Computed values

adsorbed CCHCHCO on Mo(110) by rev-vdW-DF2 → shortest bond from adsorbate C to surface Mo 2.01 Å, shortest bond from adsorbate O to surface Mo 2.13 Å, longest C-C bond length within the adsorbate 1.44 Å, C-H bond length within the adsorbate 1.09 Å, C-O bond length within the adsorbate 1.38 Å